Computed values

## RuAl(001) slab (space group P2_13), 4.8 Å thick layer
optB88-vdW results
work function: 4.5 eV

## TiPt8(001) slab (space group I4/mmm), 7.9 Å thick layer
rev-vdW-DF2 results
work function: 5.4 eV

## TiNbGe2Si2(100) slab (space group C2), 4.3 Å thick layer
PBE results
work function: 4.3 eV

## Ni6AuCu2Sn3(10-10) slab (space group P-3m1), 3.6 Å thick layer
r²SCAN+rVV10 results
work function: 4.5 eV

## AgCuIn4, (100) film, about 10 Å thick, with Al for the outermost In
r2SCAN results
work function: 4.2 eV

## Nb2CN(11-20) slab (space group P-6m2), 4.5 Å thick layer
PBEsol results
work function: 4.0 eV

## WMoO6 (space group Amm2), nanosheet, layer count 1
PBE results
remark: doubtful
work function: 7.9 eV

## W2Mo(010) slab (space group Fmmm), 11.1 Å thick layer
PBEsol results
work function: 4.8 eV

## Mg5Ge(10-10) slab (space group R32), 7.8 Å thick layer
PBE results
work function: 3.5 eV

## TaMo2 (space group Fmmm), (100) surface, 9.5 Å film
PBEsol results
work function: 4.0 eV

## TaRu3(111) slab (space group Pm-3m), 8.9 Å thick layer
r2SCAN results
work function: 4.7 eV

## ReSTe (space group R3m), sheet, 2 layers
PBE+D3(BJ) results
remark: doubtful
work function: 4.6 eV

## Nb2WMo3 (space group Cmm2), (010) surface, 9.0 Å film
PBEsol results
work function: 4.6 eV

## Si3C2Ge(100) slab (space group I-4m2), 4.9 Å thick layer
PBEsol results
work function: 5.0 eV

## MoCrSiGe (space group P21), (001) surface, 9.7 Å film
PBE results
work function: 4.2 eV

## WMoSi2 (space group P-3m1), (10-10) surface, 8.1 Å film
r²SCAN+rVV10 results
work function: 4.7 eV